Simulation summary

WC predicts that In4AsPBi2 (I-4) has a volume of 32.4 Å³ per atom.
HSE06+D3(BJ) gives Sn3S5Te (P31m) a volume of 23.3 Å³ per atom.
DFT (r2SCAN) gives Y2In2GaN5 (R-3m) (-2.25% biaxial strain in the (10-10) plane) a volume of 12.4 Å³ per atom.
hybrid DFT (HSE06) predicts that Ta₄Cr (No. 166) has a volume of 16.8 Å³ per atom.
TM gives LuScIn₂N₄ (No. 65) a volume of 12.6 Å³ per atom.
vdW-DF2 gives Ba₂SrLa₃N₃O₃ (No. 8) a volume of 20.8 Å³ per atom.
DFT (PBEsol) predicts that Ta3Co5 (Cmmm) has a volume of 12.7 Å³ per atom.
AM05 predicts that ZrTiC2 (P-3m1) has a volume of 11.2 Å³ per atom.